Computed values

h-BN, nitrogen–hydrogen complex (N<sub>B</sub>–H<sub>i</sub>), at the measured lattice, charge -2, spin 1/2, about C1 symmetry | hybrid DFT (HSE06) | total spin-up minus spin-down population of the B atoms 0.05 electrons | total spin-up minus spin-down population of the H atoms 0.02 electrons | total spin-up minus spin-down population of the N atoms 0.94 electrons
Si<sub>2</sub>N<sub>2</sub>O [Cmc2<sub>1</sub>, #36], boron–nitrogen complex (B<sub>Si</sub>–N<sub>O</sub>), charge +1, spin 1/2, about C1 symmetry | r²SCAN on HSE06 geometries | total spin-up minus spin-down population of the B atoms 0.00 electrons | total spin-up minus spin-down population of the N atoms 0.95 electrons | total spin-up minus spin-down population of the O atoms 0.01 electrons | total spin-up minus spin-down population of the Si atoms 0.04 electrons
β-Si<sub>3</sub>N<sub>4</sub> [P6<sub>3</sub>/m, #176], boron–magnesium complex (B<sub>Si</sub>–Mg<sub>Si</sub>), charge -2, spin 1/2, about Cs symmetry | PBEsol on HSE06 geometries | total spin-up minus spin-down population of the B atoms -0.01 electrons | total spin-up minus spin-down population of the Mg atoms 0.00 electrons | total spin-up minus spin-down population of the N atoms 0.98 electrons | total spin-up minus spin-down population of the Si atoms 0.03 electrons
rock salt MgO, boron–scandium complex (B<sub>Mg</sub>–Sc<sub>Mg</sub>), charge -1, spin 1/2, about Cs symmetry | PBEsol on HSE06 geometries | total spin-up minus spin-down population of the B atoms 0.52 electrons | total spin-up minus spin-down population of the Mg atoms 0.08 electrons | total spin-up minus spin-down population of the O atoms 0.24 electrons | total spin-up minus spin-down population of the Sc atoms 0.16 electrons